Calculated properties

Calculations on the (101) surface plane of Ti₂In₃FeO₁₀ (space group No. 4) (top layer O, then 2 O) with r2SCAN+U yield a moment within spheres of topmost atoms (Fe) of 3.79 μB.